[r²SCAN] Mg2ScGe in P4/mmm: density of states within about 0.4 eV of the Fermi energy = 0.341 states/eV per atom
[PBEsol] tetragonal Ti5Se4 in I4/m, Ta dopant on a Ti site (Ta(Ti)) (12-fold site), sublattice concentration 1/15: density of states within about 0.4 eV of the Fermi energy = 0.682 states/eV per atom
[AM05] LaGa2 in Fd-3m: density of states within about 0.4 eV of the Fermi energy = 0.582 states/eV per atom
[HISS] B1 hafnium carbide: density of states within about 0.4 eV of the Fermi energy = 0.086 states/eV per atom
[OFR2] Sc4BiSb2 in I-42d, Cd substituting for Sb, 1 in 8: density of states within about 0.4 eV of the Fermi energy = 0.974 states/eV per atom
[rMS-RPBEl] trigonal ordered Ta0.5Nb0.5N in P-3m1, S dopant on a N site (S(N)), 12.5% S doping: density of states within about 0.4 eV of the Fermi energy = 0.331 states/eV per atom
[PBEsol] orthorhombic Ni12CoFe3 in Amm2: density of states within about 0.4 eV of the Fermi energy = 0.985 states/eV per atom, spin polarization near EF = -60.76 %, maximum local spin moment = 2.826 μB, E_mix (ref. CoNi3 and FeNi3, both I4/mmm) = 1.853 meV per atom
[PBEsol] δ′-dititanium nitride, Al dopant on a Ti site (Al(Ti)), 25% Al doping: density of states within about 0.4 eV of the Fermi energy = 0.509 states/eV per atom
[PBEsol] Hf6MnSn2 in P-62m, neutral Hf vacancy (13-fold site), 27-atom cell (remark: doubtful: the average over energy may be far from the value at the Fermi level itself, and can even change the other way): density of states within about 0.4 eV of the Fermi energy = 0.880 states/eV per atom
[HSE12s] δ-SnAu in P6_3/mmc, W dopant on an Au site (W(Au)), sublattice concentration 1/16: density of states within about 0.4 eV of the Fermi energy = 0.377 states/eV per atom
[MS1] TaCr2 in Fd-3m: density of states within about 0.4 eV of the Fermi energy = 0.942 states/eV per atom
[r²SCAN] orthorhombic CuPd2Zr in Pmmn: density of states within about 0.4 eV of the Fermi energy = 0.407 states/eV per atom
[HSE06] monoclinic Zr8C4O3 in C2/m, B dopant on a C site (B(C)) (site 3 of 3), sublattice concentration 1/8: density of states within about 0.4 eV of the Fermi energy = 0.251 states/eV per atom
[PBEsol] hexagonal Al2PtIrMg4 in P-6m2, Zn dopant on a Pt site (Zn(Pt)), sublattice concentration 1/4 (remark: doubtful): density of states within about 0.4 eV of the Fermi energy = 0.339 states/eV per atom
[PBEsol] trigonal U2N2S in P-3m1, neutral vacant U site (Va(U)), cell size N_atoms = 30: density of states within about 0.4 eV of the Fermi energy = 1.628 states/eV per atom, spin polarization near EF = 46.14 %, net magnetic moment of the simulation cell (spin only) = 12.86 μB, maximum local spin moment = 1.206 μB
[PBEsol] Ti2Cr2C3N in R-3m, neutral C vacancy (next to 6 Cr), 32-atom cell: density of states within about 0.4 eV of the Fermi energy = 0.488 states/eV per atom, spin polarization near EF = 6.72 %, net magnetic moment of the simulation cell (spin only) = 1.868 μB, maximum local spin moment = 1.064 μB